First-principles data

| crystal | space group | functional | result |
|---|---|---|---|
| Ca2 Ga3 Hf1 Pt4 | No. 115 | r²SCAN | average Bader charge of Ca 1.44 e; average Bader charge of Hf 1.67 e; average Bader charge of Pt -1.37 e; average Bader charge of Ga 0.31 e |
| C36 Laves phase TaCo2 | - | r²SCAN | average Bader charge of Ta 0.90 e; average Bader charge of Co -0.45 e |
| F1 Na3 O9 Si3 Sn1 | No. 12 | r²SCAN | average Bader charge of Na 0.89 e; average Bader charge of Sn 2.69 e; average Bader charge of Si 3.33 e; average Bader charge of O -1.61 e; average Bader charge of F -0.89 e |
| Ba2 O6 Pm1 Sb1 | No. 225 | r²SCAN | average Bader charge of Ba 1.59 e; average Bader charge of Pm 2.17 e; average Bader charge of Sb 3.05 e; average Bader charge of O -1.40 e |
| Cu1 N2 Sn1 Ti4 | No. 187 | r²SCAN | average Bader charge of Ti 1.46 e; average Bader charge of Cu -1.11 e; average Bader charge of Sn -0.92 e; average Bader charge of N -1.90 e |
| Al16 Ir9 La2 | No. 71 | r²SCAN | average Bader charge of La 1.56 e; average Bader charge of Ir -3.82 e; average Bader charge of Al 1.95 e |
| Zr3Cu4 | I4/mmm | r²SCAN | average Bader charge of Zr 1.05 e; average Bader charge of Cu -0.72 e |
| Cu10 Sc1 Y1 | No. 47 | r²SCAN | average Bader charge of Y 1.74 e; average Bader charge of Sc 1.65 e; average Bader charge of Cu -0.34 e |
| Ba6Bi2AsS | P21/c | r²SCAN+rVV10 | average Bader charge of Ba 1.22 e; average Bader charge of Bi -1.94 e; average Bader charge of As -1.91 e; average Bader charge of S -1.53 e |
| La1 Ni1 Pd1 Sb1 Sn1 | No. 129 | r²SCAN | average Bader charge of La 1.55 e; average Bader charge of Ni -0.62 e; average Bader charge of Pd -0.58 e; average Bader charge of Sn -0.09 e; average Bader charge of Sb -0.27 e |
| Nb1 P1 Sc1 | No. 62 | r²SCAN | average Bader charge of Sc 1.47 e; average Bader charge of Nb 0.35 e; average Bader charge of P -1.82 e |
| Ba1 Mg5 Zn2 | No. 71 | r²SCAN | average Bader charge of Ba 1.14 e; average Bader charge of Mg 0.99 e; average Bader charge of Zn -3.05 e |
| Al2 Au8 Cu1 | No. 2 | r²SCAN | average Bader charge of Cu 0.40 e; average Bader charge of Au -0.56 e; average Bader charge of Al 2.03 e |
| Co2 Ru1 Sc4 Sn1 | No. 166 | r²SCAN | average Bader charge of Sc 1.46 e; average Bader charge of Co -1.05 e; average Bader charge of Ru -2.19 e; average Bader charge of Sn -1.53 e |
| In1 Mg1 N2 Zr4 | No. 187 | r²SCAN | average Bader charge of Mg 1.14 e; average Bader charge of Zr 1.09 e; average Bader charge of In -0.96 e |
| LaMgZn | P-6m2 | r²SCAN | average Bader charge of La 0.94 e; average Bader charge of Mg 0.83 e; average Bader charge of Zn -1.77 e |
| La2PdSi | Amm2 | r²SCAN | average Bader charge of La 1.37 e; average Bader charge of Pd -1.38 e; average Bader charge of Si -1.37 e |
| CsIClF | R3m | r²SCAN+rVV10 | average Bader charge of Cs 0.88 e; average Bader charge of I 0.45 e; average Bader charge of Cl -0.61 e; average Bader charge of F -0.72 e |
| τ-Co23B6 | - | r²SCAN | average Bader charge of Co 0.13 e; average Bader charge of B -0.48 e |
| Ru5Al4Si | P4/mmm | r²SCAN | average Bader charge of Ru -1.83 e; average Bader charge of Al 2.08 e; average Bader charge of Si 0.79 e |
| ScZr2Pt | Immm | r²SCAN | average Bader charge of Sc 1.45 e; average Bader charge of Zr 0.49 e; average Bader charge of Pt -2.43 e |
| Ni1 Ru1 Sc1 Zn1 | No. 216 | r²SCAN | average Bader charge of Sc 1.50 e; average Bader charge of Ni -0.56 e; average Bader charge of Ru -1.01 e; average Bader charge of Zn 0.08 e |
| Ca2MgPd3Sb4 | P-4m2 | r²SCAN | average Bader charge of Ca 1.46 e; average Bader charge of Mg 1.59 e; average Bader charge of Pd -0.78 e; average Bader charge of Sb -0.55 e |
| C4H4CuN3O3 | No. 62 | r²SCAN+rVV10 | average Bader charge of Cu 0.84 e; average Bader charge of C 0.52 e; average Bader charge of O -0.57 e; average Bader charge of N -0.58 e; average Bader charge of H 0.13 e |